Simulation summary

When a two-dimensional crystal of Bi₄SSe₅ in Pm (1-layer) is calculated with HSE06@PBE, the computed direct gap E_g,dir is 1.819 eV.